Computed values

| crystal | method | remark | Gibbs free energy of formation at 200 °C (harmonic approximation) [eV/atom] | Gibbs free energy of formation at 300 °C (harmonic approximation) [eV/atom] | Gibbs free energy of formation at 400 °C (harmonic approximation) [eV/atom] |
|---|---|---|---|---|---|
| gamma-Ir2Zn11 | rev-vdW-DF2 | not checked against measurements | -0.168 | -0.165 | -0.162 |